| crystal | symmetry | case | method | result |
|---|---|---|---|---|
| monoclinic NaAlSe<sub>2</sub> | C2/c | +1.6% biaxial strain in the (001) plane | HISS | calculated electronic band gap 4.07 eV |
| HfPtCu2 | P4/mmm | - | HSE12s | density of electronic states g(E) within roughly 0.2 eV on either side of the Fermi level 0.756 states/eV per atom; average electron speed at the Fermi level 3.881 10⁵ m/s |
| tetragonal ordered Sn<sub>0.5</sub>Si<sub>0.5</sub>S<sub>2</sub> | I-4 | - | GGA-PBEsol | elastic stiffness constant C<sub>13</sub> 20.22 GPa; elastic stiffness constant C<sub>33</sub> 35.15 GPa; elastic stiffness constant C<sub>44</sub> 21.18 GPa; VRH Poisson's ratio 0.237; longitudinal sound velocity v<sub>l</sub> (polycrystalline) 3.377 km s⁻¹; speed of sound (shear waves, polycrystal) 1.982 km s⁻¹ |
| tetragonal ZnCuTeF | P4/nmm | - | HSE | V/N 16.5 Å³/atom |
| tetragonal BaZn<sub>4</sub>Ge<sub>2</sub>Si | P4/mmm | - | GGA-PBEsol | formation energy from the elements -0.24 eV per atom |
| monoclinic Ba<sub>3</sub>Ca<sub>3</sub>Se<sub>5</sub>S | Cm | - | GGA-PBEsol | V/N 29.4 Å³/atom |
| cubic Bi<sub>3</sub>AlO | Pm-3m | - | r²SCAN | mass density 9.241 g/cm^3; mean NN distance 2.673 Å; lattice parameter a 4.938 Å; average of the 12 shortest interatomic distances from the Al site 3.491 Å |
| lithium ruthenium chloride (Li2RuCl6) | R-3, no. 148 | - | rVV10 | bulk modulus K 22 GPa |
| Ta4InC2P | P-6m2 | - | HSE | elastic stiffness constant C<sub>33</sub> 343.8 GPa; elastic stiffness constant C<sub>44</sub> 153.6 GPa; VRH Poisson's ratio 0.251; longitudinal sound velocity v<sub>l</sub> (polycrystalline) 5.465 km s⁻¹; speed of sound (shear waves, polycrystal) 3.152 km s⁻¹; Debye temperature Θ<sub>D</sub> from the average sound velocity 427.7 K |
| orthorhombic Hf<sub>2</sub>Nb<sub>2</sub>CN | Cmmm | - | GGA-PBEsol | min. optical phonon freq. at Γ (imag. as negative) -40.19 1/cm |
| trigonal Hf<sub>2</sub>TaSe<sub>3</sub>Te<sub>3</sub> | P3m1 | -1.5% biaxial strain in the (0001) plane | r²SCAN+D3(BJ) | V/N 26.0 Å³/atom |
| tetragonal Mg<sub>2</sub>ZnSeTe<sub>2</sub> | I-4m2 | - | HSE | V/N 29.6 Å³/atom |